Simulation summary

monoclinic (P21/c) ZrO2 with Mg on 6.25% of the cation sites and Ta on 12.5% of the cation sites, stress-free, one quasi-random Zr26Ta4Mg2O64 cell | r2SCAN+rVV10 | effective coordination number of O: 3.4 | mean bond length of O: 2.123 Å
the aqueous cleavage of the Si-O bond of SiH2(SiH3)-OH (a cluster model of silicon) by F⁻, 3 further explicit waters, etchant at 1 mol/L, associative path | r2SCAN-D4/SMD//B3LYP-D4 (remark: this method missed its lab check; rough, as its top isn't a saddle) | log10 of the Eyring rate per bond in s⁻¹ (25 °C, 1 mol/L of etchant): -1.5
alpha-Al2O3 (R-3c), Si on Al's site, net spin 0 μB at charge -1 and 1 μB at charge -2 | HISS (remark: it has rearranged away from the named sites; such barriers missed their lab check, and real ones can be far lower) | classical capture barrier from the configuration-coordinate curves (electron capture at charge -1): 0.39 eV
chd adsorbed on Ir(111) precovered with 2.5 Me-amd per nm², 1.61 nm² cell, Me-amd: N,N'-dimethylacetamidinate, chd: 1,3-cyclohexadiene | rev-vdW-DF2 (remark: this method missed its lab check on clean surfaces; the clean surface's cell may differ in width) | change in adsorption energy from the clean surface (positive if weaker): 0.90 eV
gallium phosphide (GaP), Ga interstitial, net spin moment: 1 μB for charge 0, 0 μB for charge -1 | DD-r2SCAN (remark: one charge is never the lowest (negative U); such values missed their lab check) | relaxation energy (charge 0, from the geometry of charge -1): 0.22 eV | Huang Rhys factor (charge 0, from the geometry of charge -1): 16 | effective phonon energy (charge 0, along the 0/-1 configuration coordinate): 13 meV | relaxation energy (charge -1, from the geometry of charge 0): 0.32 eV | Huang Rhys factor (charge -1, from the geometry of charge 0): 19 | effective phonon energy (charge -1, along the 0/-1 configuration coordinate): 16 meV
non-crystalline In–Ga–Zn oxide with [In]:[Ga]:[Zn] = 3:1:2, hydroxyl's O at interstitial H (charge +1) | r2SCAN with half a core hole (remark: such values missed their lab check; a learned potential made the glass; some sites aren't minima in HSE06; some sites include a lasting rearrangement of the glass) | scatter (1σ) of the shift of the centroid of the O K-edge absorption (over 29 sites): 0.24 eV | shift of the centroid of the O K-edge absorption (relative to the same atom without the defect, mean over the 3 sites where it's bonded to 2 In): 1.57 eV | shift of the centroid of the O K-edge absorption (relative to the same atom without the defect, mean over the 9 sites where it's bonded to 2 In and 1 Zn): 1.43 eV | shift of the centroid of the O K-edge absorption (relative to the same atom without the defect, mean over the 6 sites where it's bonded to 3 In): 1.45 eV
non-crystalline In–Ga–Zn oxide with [In]:[Ga]:[Zn] = 1:2:1, Ga atom (bonded to 5 O; 2.64 Å from the defect) at interstitial H (charge -1; as H on metal; nearest metals Ga at 1.5 Å, Ga at 2.6 Å, Ga at 2.8 Å, Ga at 3.4 Å and Zn at 3.4 Å) | r2SCAN (remark: such values missed their lab check; a learned potential made the glass; usually not the lowest form at this charge; includes a lasting rearrangement of the glass) | quadrupole coupling C_Q of ⁷¹Ga: -24.4 MHz | field-gradient asymmetry η: 0.14
OH/H-terminated AlN(101̄0) (one OH on each top-layer Al, one H on each top-layer N), surface O atom (bonded to Al, and to Si of the adsorbate; level with the adsorbate-free surface's top heavy atom) beside the adsorbed product of the step O-H* + Si2Cl6 → O-Si(SiCl3)Cl2* + HCl (SiCl3 = trichlorosilyl), θ = 1.08 nm⁻² | HSE06 ΔSCF on r2SCAN+rVV10 geometries (remark: its lab check passed, but had no case like this; the surface is metastable, as it has a lower form; the product may have lower forms) | core-level O 1s binding energy (from the vacuum level of the adsorbate-free surface, calibrated to one measured line): 536.37 eV
Ge(110), with one H on each top Ge atom, after replacing 2.2 H per nm² by Cl, 1.36 nm² cell | HSE06//r2SCAN+rVV10 (remark: r2SCAN+rVV10 missed its lab check on level shifts) | shift of the vacuum level from the unmodified surface (against the potential deep in the slab): 0.70 eV
excess Ti atom in non-crystalline SiO₂, 0 charge state, average over supercells | HSE06 on r2SCAN geometries (remark: not checked against measurements; a learned potential made the glass; may be too low, as a lower state was found; a lower path may be missing; a saddle is unconfirmed) | barrier to migrate 10 Å from its lowest site: 2.99 eV
La₂Si₂O₇ (amorphous), reaction La-O + H2S → La-SH + H-O of one molecule with one La-O bond, a single bond of length 2.41 Å selected for low TS energy, target La bound to 7 O, departing O bound to 1 Si plus 2 La at 97° and 121° from the bond | transition-state theory on r2SCAN+rVV10 (remark: not checked against measurements; a learned potential made the glass; other bonds change too; the search is unsure in glasses with a metal; the attacked bond doesn't fully break; no tunnelling or back reaction) | log10 of the rate per bond in s⁻¹ (in equilibrium with the gas at 1 bar, 400 °C): 7.9 | log10 of the rate per bond in s⁻¹ (in equilibrium with the gas at 1 bar, 900 °C): 6.7
2H-WSe2 (P63/mmc), Mo on W's site next to interstitial H, 2H polytype, at the measured lattice, charge +1, atom: W with 1 H at 1.91 Å and 6 Se at 2.52 to 2.55 Å, 1.9 Å from the defect | HSE06 ΔSCF on r2SCAN geometries (remark: such values missed their lab check, which had only other elements) | core-level W 4f binding-energy shift (relative to the perfect crystal): 0.74 eV
baddeleyite-type hafnium oxide, C-Sn pair (C_{O}–Sn_{Hf}), oxygen site having 3 hafnium neighbours, mean distance 2.08 Å, excess of spin-up over spin-down worth 1 μB at charge +1 and 2 μB at charge 0 | DD-r2SCAN (remark: one charge is never the lowest (negative U); the spin is unsure; one vibration describes it poorly; from an extrapolated curve; such values missed their lab check) | Huang Rhys factor (charge 0, from the geometry of charge +1): 120
polar orthorhombic (Pca21) Hf0.5Zr0.5O2 with Ge on 6.25% of the cation sites and Ce on 6.25% of the cation sites, stress-free, one quasi-random Hf14Zr14Ge2Ce2O64 cell, uniform polarization reversal with the polar and spacer layers swapping roles | PBEsol (remark: not checked against measurements) | energy of the reversed state relative to the start, with the dopants left in place: -7.7 meV per formula unit | spontaneous polarization (half the charge switched along c): 43.2 μC/cm²
rutile titanium dioxide (P4₂/mnm), Os-for-Ti substitution, charge +2, spin 1, about C2h symmetry, nucleus: O with 1 Os at 1.90 Å and 2 Ti at 2.07 Å, 1.9 Å from the atom with the most spin, mean of 2 alike | HSE06 | isotropic ¹⁷O hyperfine coupling a: -0.75 MHz | axial ¹⁷O hyperfine coupling b (A∥ = a + 2b): -5.94 MHz | quadrupole coupling eQVzz/h of ¹⁷O: -3.41 MHz | field-gradient asymmetry η: 0.51 | net spin on the atom (in its Voronoi cell): 0.062 electrons | net p spin on the atom (in its PAW sphere): 0.037 electrons
gaseous Te(NEtMe)2, name: bis(ethylmethylamido)tellurium | binary-encounter-Bethe (BEB) theory on G0W0 levels//ωB97X-D3(BJ) (remark: this method missed its lab check) | peak total electron-impact ionization cross section: 28.9 Å²
purple plague (AuAl₂) (Fm3̄m), Si impurity, element-rich limits at μi = μi(pure element) or where a vacancy formation energy reaches zero, other compounds neglected | optB86b-vdW on r2SCAN geometries (remark: the same calculation in r2SCAN missed its lab check) | equilibrium activation energy of diffusion by Al vacancies, from its most stable site (Au-rich): 1.94 eV | equilibrium activation energy of diffusion by Al vacancies, from its most stable site (Al-rich): 3.39 eV
CHCOH(ads) → CCOH(ads) + H(ads) on RuAl(110) with mixed Al/Ru termination | RPBE//rev-vdW-DF2 | activation barrier from the adsorbed reactant: 0.85 eV | energy of the transition state relative to the gas-phase reactant: -1.72 eV
bare NiSi(010), in the setting Pnma, whose b is the shortest axis, C atom (in C4H9S; bonded to 2 H and 2 C; one of 2 alike) of reacted BuSH (split into C4H9S (on Si) and H (on Si)), coverage 0.89 per nm² | PBEsol ΔSCF on r2SCAN+rVV10 geometries (remark: its lab check passed, but had no case like this; the thin slab distorts; the surface is metastable, as it has a lower form; other products may be lower; the hole is probably overscreened in this small cell) | core-level C 1s binding energy (from the Fermi level, calibrated to one measured line): 284.99 eV
Cl-covered Pd(111) at a coverage of 5.1 Cl atoms/nm², starting from the clean surface, reaction Cl(g) → Cl(surface), simulation cell with a 0.79 nm² cross-section parallel to the surface | rev-vdW-DF2//r2SCAN+rVV10 (remark: r2SCAN+rVV10 missed its lab check; its electronic state is in doubt; r2SCAN+rVV10's magnetism here may be an artefact) | mean reaction energy (from zero up to this coverage): -3.20 eV
amorphous gallium-zinc oxide (1:2 Ga:Zn), O atom (neighbours Zn at 1.82 Å (which has 3 O), Zn at 1.93 Å (4 O), Zn at 1.95 Å (5 O); 3.61 Å from the defect) at an O vacancy (charge +2; the missing O was bonded to 2 Ga and 2 Zn; nearest metals Zn at 2.1 Å, Ga at 2.5 Å, Ga at 2.6 Å, Ga at 2.6 Å and Zn at 2.7 Å), 1 eV broadening, energies calibrated against the measured ZnO peak | r2SCAN with half a core hole (remark: such values missed their lab check; a learned potential made the glass) | onset of the O K-edge absorption (where the cross-section reaches 0.25 Mb): 531.29 eV | centroid of the O K-edge absorption (over 528 to 548 eV): 538.82 eV | peak energy of the O K-edge absorption (1st of 4 peaks): 533.3 eV | peak energy of the O K-edge absorption (2nd of 4 peaks): 536.6 eV | peak energy of the O K-edge absorption (3rd of 4 peaks): 541.9 eV | peak energy of the O K-edge absorption (4th of 4 peaks): 546.6 eV
gaseous CrO2H(OiPr), name: hydrido(isopropoxo)dioxochromium | binary-encounter-Bethe (BEB) theory on G0W0 levels//ωB97X-D3(BJ) (remark: not checked against measurements) | electron-impact ionization rate coefficient (Maxwellian electrons, kT = 2 eV): 1.7e-16 m³/s | electron-impact ionization rate coefficient (Maxwellian electrons, kT = 3 eV): 1.9e-15 m³/s | electron-impact ionization rate coefficient (Maxwellian electrons, kT = 5 eV): 1.6e-14 m³/s | electron-impact ionization rate coefficient (Maxwellian electrons, kT = 10 eV): 9.6e-14 m³/s
the aqueous cleavage of the Si-C bond of Si(OH)3-CF3 (a cluster model of a low-k film, as made or after a plasma) by water, 3 further explicit waters, in pure water, associative path | ωB97M-V/C-PCM//B3LYP-D4 (remark: this method missed its lab check) | Gibbs energy of the reactant complex relative to the separated reactants (25 °C): 6.7 kJ/mol | Gibbs energy of the first transition state relative to the separated reactants (Si-O forms, 25 °C): 27.3 kJ/mol | Gibbs energy of the intermediate relative to the separated reactants (adduct, 25 °C): 28.1 kJ/mol | Gibbs energy of the second transition state relative to the separated reactants (Si-C breaks and 2 H transfers, 25 °C): 100.6 kJ/mol | Gibbs energy of the product complex relative to the separated reactants (25 °C): -100.6 kJ/mol
reaction Co(tmeda)Cl* → Co(tmeda)* + Cl* on Co/Si-terminated CoSi2(110), tmeda: tetramethylethylenediamine | optB88-vdW//rev-vdW-DF2 (remark: this method puts whole depositions too far uphill) | reaction energy (each species adsorbed separately): -0.45 eV
4H-silicon carbide (P6₃mc), Re-for-Si substitution, 4H polytype, charge -1, on the Si site with 4 C at 1.89 to 1.90 Å, atom: C with 3 Si at 1.83 Å and 1 Re at 2.03 Å, 2.0 Å from the defect | HSE06 ΔSCF on r2SCAN geometries (remark: such values missed their lab check) | core-level C 1s binding-energy shift (relative to the same site in the perfect crystal): -0.99 eV | core-level C 1s binding-energy shift (relative to the mean over C's sites in the perfect crystal): -1.02 eV
amorphous gallium-zinc oxide (1:5 Ga:Zn), O atom (bonded to 4 Zn at 1.96 to 2.03 Å), sample 5, generated by quenching, no defect introduced | HSE06 on r2SCAN geometries (remark: such values missed their lab check; a learned potential made the glass) | quadrupole coupling C_Q of ¹⁷O: -1.72 MHz
CH₃/Mo(321) with 1.8 acac nm⁻² preadsorbed, 1.67 nm² cell, acac: acetylacetonate | rev-vdW-DF2 (remark: the layer has a lower arrangement that the search missed) | shortest bond from adsorbate C to surface Mo: 2.29 Å | longest C-H bond length within the adsorbate: 1.13 Å
α-cristobalite SiO2(101) with 4.9 single silanols per nm², band of the torsion of CH3 bonded to N (mixed with the skeletal bend at Hf bonded to three N and two O; rock of CH3 bonded to N; 2 modes per cell) at the reacting site after the step B-O-H* + Hf(NMe2)4 → B-O-Hf(NMe2)3* + HNMe2 (earlier: BCl3 binds at O-H and loses Cl as HCl, then H2O replaces the grafted group's Cl with OH, releasing HCl (twice)), 1.6 nm² cell | rev-vdW-DF2 (remark: not checked against measurements; the product may have lower forms; less sure, as it couples to atoms that were held) | infrared intensity (per cell, field normal to the surface): 6.2 km/mol
Sr5Sn4O13 (Cmc21) | LDA (remark: not checked against measurements) | static dielectric constant (at 0 K): 15.5
ordered Hf₀.₅Zr₀.₅O₂ (Pc), S-for-O substitution, O site, CN = 2 Hf + 2 Zr, ⟨d⟩ = 2.19 Å, M = 1 μB (q = +5) and 0 μB (q = +4), metastable geometry for q = +5 | r2SCAN (remark: it has rearranged away from the named sites; one charge is never the lowest (negative U); an unsure charge correction; one charge would lose its carrier to a band; a lower structure may be missing; the host also self-traps holes; from an extrapolated curve; such barriers missed their lab check, and real ones can be far lower) | Marcus capture barrier (hole capture at charge +4): 0.49 eV
Ni at the [12̄10](101̄3) STGB in hcp Ru (tilt axis [12̄10], boundary plane (101̄3)), 0.67 nm² per solute atom | r2SCAN (remark: only its sign was checked against measurements; the host has moments that may be an artifact) | Rice-Wang change in the work of separation per solute atom (negative if embrittling) (solute left where the cleavage finds it): -0.20 eV | change in the work of separation per area (solute left where the cleavage finds it): -0.05 J/m²
hexagonal La₂O₃(0001), originally bare, after O-to-F substitution of 7.5 O per nm² at 2 F per replaced O, reaction O(surface) + 2 HF(g) → 2 F(surface) + H2O(g), simulation cell with a 1.20 nm² cross-section parallel to the surface | rev-vdW-DF2//r2SCAN+rVV10 (remark: not checked against measurements; a rebuilt layer, which a real surface needn't reach) | mean reaction energy (from zero up to this coverage): -3.15 eV | mean reaction energy (from 5.8 per nm² up to this coverage): -3.29 eV